Simulation summary

An ordered monolayer of the carboxylic acid C9H18O2 (R-COOH → RCOO* + ½ H2, R = octyl) on bare Al(111) (4.15 molecules per nm², 2 per cell) was studied in optB88-vdW on rev-vdW-DF2 geometries (remark: not checked against measurements; a thicker slab binds a little more weakly), where its per-molecule reaction energy ΔEr (from the uncoated surface and gaseous reactant, ΔEr < 0 favorable) equals -2.78 eV.

Within r2SCAN meta-GGA, tetragonal ZrO2:Ce (P42/nmc, Ce at 12.5% of cations) (on a (111) polar-phase template at 0% epitaxial strain, in its own energetically favored orientation, one Zr28Ce4O64 quasirandom configuration) (remark: the same calculation in r2SCAN+rVV10 missed its lab check) is found to have an energy relative to the polar o-phase (Pca2_1) film of 14.3 meV per formula unit.

An O atom (bonded to C; one of 2 alike) of intact adsorbed W(CO)6 on structurally distorted (100)-oriented cubic TaN with a bare surface (adsorbate coverage of 0.65 per nm²) was studied in r²SCAN ΔSCF on r²SCAN+rVV10 geometries (remark: its lab check passed, but had no case like this; the thin slab distorts; the surface is metastable, as it has a lower form; a lower magnetic state wasn't used; the slab is probably too thin, so it may be 0.4 eV off; a charge-transfer final state, so the main line may lie higher), where its binding energy of the O 1s photoemission line (zero at the Fermi level, calibrated using one measured line) equals 532.89 eV.

A Zn atom (bonded to 4 O; 3.78 Å from the defect) at interstitial H (charge -1; as a hydroxyl; nearest metals Zn at 2.5 Å, Zn at 2.6 Å, Zn at 2.6 Å, In at 2.7 Å and In at 2.7 Å) in In-Zn-O in the amorphous phase (In:Zn at. ratio 1:2) was studied in HSE06 on r²SCAN geometries (remark: such values missed their lab check; a learned potential made the glass; it may ionize in a larger cell; metals trap two of the electrons, and in HSE06 such forms are almost never as stable as charge +1; includes a lasting rearrangement of the glass), where its ⁶⁷Zn C_Q equals -15.0 MHz.

the reaction acac* → CH3CCHC(CH3)O* + O* on Al/Cu-terminated θ-CuAl2(101) (acac: acetylacetonate) was studied in rev-vdW-DF2 (remark: this method missed its lab check), where its forward barrier Ea,fwd, referenced to the adsorbed reactant equals 0.41 eV.

Within rev-vdW-DF2, the reaction HfH(cyclo[CCHCHCHCH])CpCl* → HfH(cyclo[CCHCHCHCH])Cl* + (Cp)* on Hf/N-terminated HfN(100) (remark: the barrier may be far too high, as the path may not begin at the reactant's lowest pose; the saddle is mainly another motion than the bond's breaking) is found to have a hafnium-carbon distance in the activated complex (bond being broken) of 2.75 angstrom, a modulus of the imaginary harmonic frequency of the transition structure on a rigid slab of 38 cm-1, a net Bader charge of the adsorbate at the transition state of -1.20 e and an E_ZPE(TS) − E_ZPE(IS) of 0.00 eV.

Within r²SCAN+rVV10 on r²SCAN geometries, the recoil ejection of NH3 from the surface of β-phase Si3N4(0001) carrying 6.0 NH2 and 6.0 NH per nm², subsequently modified by 1.3 added HF per nm² (outward-normal kick to the whole NH3, not covalently bound, N 0.64 Å below the topmost atom, 1.50 nm² surface cell at 0 K) (remark: not checked against measurements) is found to have a frozen-fragment dissociation energy for loss of neutral NH3 of 0.54 eV.

A Ga atom (neighbours O at 1.82, 1.88 and 1.94 Å; H at 1.55 Å; nearest metal In at 2.75 Å; 1.55 Å from the defect) at interstitial H (charge -1; as H on metal; nearest metals Ga at 1.6 Å, In at 2.3 Å, In at 3.0 Å, Ga at 3.4 Å and In at 3.5 Å) in In-Ga-O in the amorphous phase (In:Ga at. ratio 3:1) was studied in LAK ΔSCF on r²SCAN geometries (remark: not checked against measurements; a learned potential made the glass; usually not the lowest form at this charge; includes a lasting rearrangement of the glass; without the cell's charged background, about 0.2 eV higher per unit of positive charge), where its XPS chemical shift ΔEb of the Ga 2p level relative to its mean in the defect-free film equals -0.22 eV.

Within r²SCAN+rVV10, originally adsorbate-free amorphous Al2O3 following an uptake of 2.7 HBr per nm² (cell area 1.11 nm²) (remark: a rebuilt layer, which a real surface needn't reach; one patch of a glass that a learned potential made) is found to have a mean net atomic charge (Bader) before modification, surface Al that gains 1 added Br neighbors of 2.56 e, a mean QTAIM (Bader) atomic charge of surface Al in the modified surface, 1 added Br attached of 2.55 e, a mean interatomic distance, prior to modification, along the Al–O back bonds that stay intact, for surface Al binding 1 added Br of 1.737 angstrom and a mean d(Al–O) of intact back bonds, post-modification, surface Al with 1 added Br of 1.818 angstrom.

Within RPBE on r²SCAN geometries, indium diffusion via vacancies in hexagonal niobium(III) nitride (space group P-6m2) (substituting for N, as a complex with a vacant N site) (remark: the same calculation in r2SCAN missed its lab check) is found to have a Q at fixed vacancy concentration of 2.33 eV.

Within PW6B95-D3(BJ)//ωB97X-D3(BJ), the gas-phase abstraction Ni(EtCp)2 + CH3 → Ni(cyclo[C(CHCH3)CHCHCHCH])(EtCp) + CH4 (remark: the same calculation in ωB97M-V missed its lab check on transition metals' reaction enthalpies) is found to have a ΔH_rxn at 298 K of -95.6 kJ/mol.

Within transition-state theory on rev-vdW-DF2//r²SCAN+rVV10, the etch step NF3(g) → F (on 1 Si) + NF2 (on 1 Si) (NF3 breaking its N-F bond) on bare Si(111)-(2×2) with adatoms and rest atoms (cell area 1.54 nm²) (remark: not checked against measurements) is found to have a log10 of the gas-surface reaction rate per open site in s⁻¹ at 1 Torr and 25 °C, gas phase as the initial state of 1.3, a log10 of the gas-surface reaction rate per open site in s⁻¹ at 1 Torr and 250 °C, gas phase as the initial state of 1.9, a log10 of the gas-surface reaction rate per open site in s⁻¹ at 1 Torr and 600 °C, gas phase as the initial state of 2.4, a log10 of the surface reaction rate constant in s⁻¹ at 25 °C, from the adsorbed state of 8.7 and a log10 of the surface reaction rate constant in s⁻¹ at 250 °C, from the adsorbed state of 10.1.

Within DD-r²SCAN, carbon-site fluorine paired with silicon-site vanadium in 4H-carborundum (minimum-energy configuration at every charge state) (remark: not checked against measurements) is found to have a lowest eigenvalue of the elastic dipole tensor in charge state -1, with the Fermi level at the VBM (positive for lattice expansion) of -0.9 eV, an intermediate principal value of the elastic dipole tensor (positive = expansive) for charge state -1, Fermi level at the VBM of 6.6 eV and a largest principal value of the elastic dipole tensor in charge state -1 with the Fermi level at the VBM (positive for lattice expansion) of 38.2 eV.

Within r²SCAN+rVV10, the reaction SbH3(g) → SbH2* + H* (dissociative adsorption; SbH2 goes to the Ga atom and H to the As atom) at two bonded surface atoms (bare Ga and bare As) on clean GaAs (110) facet (surface supercell of 1.35 nm²) (remark: not checked against measurements) is found to have an energy of adsorption before reaction, with negative values for bound states of -0.67 eV, an energy of the product relative to the separated reactants of -0.40 eV and an E_rxn at the most stable site found (product vs. separated reactants) of -1.04 eV.

the reaction Ir(cod)(Cp)* → Ir(Cp)* + cod* on Ir(211) precovered with 7.7 NH per nm² (1.82 nm² cell, cod: 1,5-cyclooctadiene) was studied in RPBE//rev-vdW-DF2 (remark: DFT didn't follow the whole path), where its saddle-point energy with respect to the gaseous reactant equals 2.69 eV.

Within r2SCAN meta-GGA, one H₂O added to a-Ga-Zn-O (Ga:Zn = 1:2), either as a molecule or as 2 OH (at a site beside a void where it rests at charge 0 as two hydroxyls, with O bonded to Ga at 1.92 Å, Zn at 2.00 Å, Zn at 2.19 Å, and O bonded to Ga at 1.86 Å, Zn at 1.95 Å) (remark: a learned potential made the glass; not checked against measurements, and a related check on crystals missed; one site in one model) is found to have a dissociation energy ΔE_diss (intact molecule → two hydroxyls) of -0.22 eV.

An O atom (bonded to 1 In and 2 Zn; to 2 In and 2 Zn without the defect; 3.45 Å from the defect) at an O vacancy with one H 3.7 Å away (charge -1; as H on metal; the missing O was bonded to 1 In and 2 Zn; the metals nearest to the vacant site are Zn at 1.7 Å, In at 1.8 Å, Zn at 1.8 Å, Zn at 3.0 Å and In at 3.4 Å) in In-Zn-O in the amorphous phase (In:Zn at. ratio 2:1) was studied in HSE06 on r²SCAN geometries (remark: such values missed their lab check; a learned potential made the glass; it may ionize in a larger cell; metals trap two of the electrons, and in HSE06 such forms are almost never as stable as charge +1), where its ¹⁷O quadrupole coupling C_Q (eQV_zz/h) equals 5.62 MHz.

HCHO(ads) → CH2(ads) + O(ads) on Ru(0001) at a Cl precoverage of 5.9 nm⁻² (A = 1.02 nm²) was studied in r²SCAN+rVV10//rev-vdW-DF2 (remark: not checked against measurements), where its reaction energy relative to isolated adsorbed species, without coadsorbate interactions equals -1.04 eV.

An N atom (bonded to 5 Ti at 2.09 to 2.27 Å and 1 La at 2.87 Å; bonded to the added La; in the electrode's outer plane) at La on Hf's site (2.8 Å into the monoclinic HfO2(010) from the electrode's outer plane) in a stack of TiN(001)/m-HfO2(010)/TiN(001) stack with 3.7 extra O atoms per nm² was studied in PBEsol ΔSCF on r²SCAN geometries (remark: atoms' shifts narrowly missed their lab check; one small model of the interface), where its ΔEB(N 1s) relative to the same atom in the defect-free system equals 0.13 eV, its initial-state component of the N 1s CLS vs. the same atom in the defect-free cell equals 0.17 eV and its core-hole screening contribution to the N 1s shift with respect to the same atom in the absence of the defect equals -0.04 eV.

Ca on Ga's site next to a vacancy of O in β-Ga2O3 (space group C2/m) (on the O site with 3 Ga neighbours at a mean 1.91 Å and the Ga site with 6 O neighbours at a mean 2.00 Å, net spin 0 μB at charge +1 and 1 μB at charge 0) was studied in HISS (remark: one charge is never the lowest (negative U); such values missed their lab check), where its vertical photoionization energy for electron emission from charge state 0 equals 3.40 eV.

V_Ga near the interface of pseudomorphic Al0.25Ga0.75N on GaN(0001) (4.2 Å into Al0.25Ga0.75N off interface 1, where GaN presents its Ga face (0001) to Al0.25Ga0.75N, 4×N coordination) was studied in HSE06 hybrid DFT (remark: one site in one model; this method missed its lab check), where its vertical charge transition level above the GaN VBM (charge -2 → -3) equals 2.90 eV, its lattice relaxation energy following the vertical -2 → -3 transition equals 0.72 eV, its vertical charge transition level above the GaN VBM (charge -3 → -2) equals 1.61 eV, its lattice relaxation energy following the vertical -3 → -2 transition equals 0.57 eV and its configuration coordinate displacement ΔQ for the -2/-3 transition equals 1.6 amu^½ Å.

Within HSE06 ΔSCF on r²SCAN geometries, the O atom (of those within 4 Å) whose 1s level changes most at an O vacancy (charge 0) in In-Zn-O in the amorphous phase (In:Zn at. ratio 1:3) (remark: not checked against measurements; a learned potential made the glass; most sites may ionize in a larger cell; some sites aren't minima in HSE06; some sites include a lasting rearrangement of the glass) is found to have an O 1s core-level binding energy shift relative to the O average in the defect-free film, averaged over the 11 sites bonded to 1 In and 3 Zn of 0.07 eV and an O 1s core-level shift (CLS) averaged over the 7 sites with 4 Zn as bonded neighbours and referenced to the mean O binding energy in the defect-free film of 0.03 eV.

Oxygen-site nitrogen (N_O) in hafnium zirconate (space group Pc) (O site, 2 Hf + 2 Zr neighbours at a mean 2.19 Å, net moment 0 μB at charge +5 and 1 μB at charge +4, metastable form at charge +5) was studied in HSE06 hybrid DFT (remark: it has rearranged away from the named sites; one charge is never the lowest (negative U); an unsure charge correction; a lower structure may be missing; such values missed their lab check), where its emission FWHM at 0 K for electron capture in charge state +5 equals 0.58 eV.

Within r²SCAN molecular dynamics, the recoil ejection of SO2 from the surface of monolayer of MoS2, then modified (S replaced by 2 O: 2.9 per nm²) (kick along the outward normal to the group SO2 as a whole with ligands that it shared with its neighbours, which has 1 S-O and 1 O-Mo bonds to the surface and whose S lies 0.87 Å below the highest atom, 1.40 nm² cell at 0 K, one trajectory after a recoil of 2.577 eV) (remark: may be off, as the trajectory didn't conserve energy well) is found to have a largest slab-atom displacement at the moment the ejected SO2 comes clear of 2.07 angstrom.